DFT results

SOGGA predicts that trigonal Hg8N4I3Cl (P-3m1) (remark: doubtful: the cell and its end members may not have kept one structure) has a Hg2NCl–Hg2NI mixing energy (P63/mmc endmembers as reference) of 0.365 meV atom⁻¹.